Calculated properties

Within DFT (r2SCAN), a neutral Ga vacancy (site 2 of 3) in La2Ir3AgGa4 (P-4m2) (30-atom cell) is found to have an average outward displacement of the defect's nearest neighbors of -0.050 Å and a greatest distance moved by any host atom of 0.119 Å.